8H-SiC (P63mc); HSE06; theoretical smallest direct gap 3.85 eV [measured: SiC (3C, F-43m): smallest direct gap 6.0 eV (298 K)]
monoclinic Li3MgNb3O24W4Zr (P2); HSE06; theoretical smallest direct gap 3.63 eV; theoretical energy gap including spin-orbit interaction 3.55 eV